First-principles data

amorphous InGaZnO4, O atom (bonded to 1 In, 1 Ga and 1 Zn; 3.98 Å from the defect) at an O vacancy holding one H (charge -1; as H on metal; the missing O was bonded to 2 In, 1 Ga and 1 Zn; nearest metals Zn at 1.6 Å, Ga at 2.2 Å, In at 2.4 Å, Ga at 3.1 Å and In at 3.3 Å) by LAK on r2SCAN geometries (remark: such values missed their lab check; a learned potential made the glass; metals trap two of the electrons, and in HSE06 such forms are almost never as stable as charge +1) => C_Q(¹⁷O) 3.95 MHz